Computed values

LAK ΔSCF on r2SCAN geometries run on glassy InGaZnO₄, In atom (neighbours O at 2.10, 2.12, 2.12, 2.17 and 2.18 Å; nearest metal Ga at 3.26 Å; 2.5 Å from the defect) at interstitial H (charge +1; as a hydroxyl; nearest metals Ga at 2.4 Å, Ga at 2.5 Å, In at 2.5 Å, In at 2.6 Å and Zn at 3.3 Å) (remark: not checked against measurements; a learned potential made the glass; without the cell's charged background, about 0.2 eV higher per unit of positive charge) finished: core-electron binding energy shift ΔCEBE of In 3d from the In mean in the defect-free film = 0.15 eV